Calculated properties

compound, symmetry, functional, result, measured
cubic InPt2Zr, Fm-3m, r²SCAN, density 13.66 g/cm³; mean distance to the nearest neighbour 2.866 Å; lattice constant a 6.619 Å; mean distance from the Zr site to its 8 nearest neighbours 2.866 Å, -
La2S2Te, Immm, HSE, density 4.346 g/cm³; mean distance to the nearest neighbour 2.939 Å; lattice constant a 4.498 Å; lattice constant b 5.499 Å; lattice constant c 14.50 Å; mean distance from the La site to its 6 nearest neighbours 2.991 Å, -
tetragonal Li7O2I3, I4/mmm, GGA-PBEsol, density 3.946 g/cm³; mean distance to the nearest neighbour 2.197 Å; lattice constant a 4.080 Å; lattice constant c 23.33 Å; mean distance from the I site to its first shell of neighbours 2.983 Å, -
VB, Pnma, r²SCAN, density 5.700 g/cm³; mean distance to the nearest neighbour 2.006 Å; lattice constant a 5.647 Å; lattice constant b 2.967 Å; lattice constant c 4.295 Å; mean distance from the V site to its 7 nearest neighbours 2.246 Å, "VB (orthorhombic, Cmcm): density 5.6 g/cm³ (theoretical density)"
hexagonal Pt2Sc3Mg3, P-62m, r²SCAN, density 6.074 g/cm³; mean distance to the nearest neighbour 2.847 Å; lattice constant a 7.477 Å; lattice constant c 3.376 Å; mean distance from the Pt site to its 11 nearest neighbours 2.938 Å, -
tetragonal Zn2Ti3Si, P4/mmm, r²SCAN, density 5.646 g/cm³; mean distance to the nearest neighbour 2.707 Å; lattice constant a 2.746 Å; lattice constant c 11.79 Å; mean distance from the Si site to its 12 nearest neighbours 2.694 Å, -
tetragonal InPt2Ta2, I4/mmm, r²SCAN, density 16.15 g/cm³; mean distance to the nearest neighbour 2.755 Å; lattice constant a 3.276 Å; lattice constant c 16.61 Å; mean distance from the Pt site to its 13 nearest neighbours 3.000 Å, -
Cd2HgZn3Se6, P3m1, r²SCAN, density 5.879 g/cm³; mean distance to the nearest neighbour 2.516 Å; lattice constant a 4.161 Å; lattice constant c 20.64 Å; mean distance from the Se site to its 4 nearest neighbours 2.562 Å, -
Sr2Au2SSeF2, P4mm, r²SCAN, density 7.715 g/cm³; mean distance to the nearest neighbour 2.613 Å; lattice constant a 4.102 Å; lattice constant c 9.189 Å; mean distance from the Au site to its 8 nearest neighbours 2.833 Å, -
cubic Ni3MgS4, P-43m, r²SCAN, density 3.978 g/cm³; mean distance to the nearest neighbour 2.273 Å; lattice constant a 5.157 Å; mean distance from the Mg site to its 4 nearest neighbours 2.325 Å, -
tetragonal In4CuAu, I422, r²SCAN, density 9.545 g/cm³; mean distance to the nearest neighbour 2.830 Å; lattice constant a 6.848 Å; lattice constant c 5.341 Å; mean distance from the Au site to its 10 nearest neighbours 2.862 Å, -
MgCdZnSeS2, C2, r²SCAN, density 4.063 g/cm³; mean distance to the nearest neighbour 2.436 Å; lattice constant a 5.714 Å; lattice constant b 17.28 Å; lattice constant c 5.716 Å; β of the conventional cell 90.10 °, -